Simulation summary

Formula  Symmetry  Case  experiment  Method  Result
NbO6RuSr2  P4/mmm  -  -  MACE-MPA-0 (machine-learned potential)  lowest optical phonon frequency at Γ (imaginary shown as negative) -114.6 cm⁻¹
HfTi3Si4  Pm  -2.4% uniaxial strain along [001]  -  DFT-PBEsol  calculated energy gap 0.00 eV
I8SnSr3  P3m1  -  -  HSE06@PBE  calculated energy gap 2.59 eV
Mg4SbTl  R-3m  -  -  PET-OMAD-S (machine-learned potential)  incompressibility 42 GPa
As3Ga4P  I-42m  -3% biaxial strain in the (001) plane  -  DFT-PBE  reciprocal of the direction-averaged inverse hole effective mass 0.098 m0; strain energy per atom 16.00 meV atom⁻¹; direction-averaged in-plane stress σip (positive for tension) -3.773 GPa
hexagonal NW  P-6m2  +2% biaxial strain in the (0001) plane  -  DFT-PBEsol  (0001) out-of-plane strain -1.505 %
ZnTe  F-43m  +1% biaxial strain in the (111) plane  unstrained ZnTe (F-43m): a = 6.089 Å, density 5.51 g/cm³ (300 K)  DFT-PBE  cell length a 6.210 Å; ρ_calc 5.353 g/cc; mean NN distance 2.678 Å; smallest first-neighbour distance of zinc 2.678 Å; longest Zn bond length in the first coordination shell 2.693 Å; (111) out-of-plane strain -0.571 %
MoTe2  -  sheet  -  DFT-PBE  cell length a 3.488 Å; b 6.361 Å; mean NN distance 2.756 Å; separation of the outermost nuclei along the surface normal 4.162 Å; smallest first-neighbour distance of tellurium 2.716 Å; longest Te bond length in the first coordination shell 2.846 Å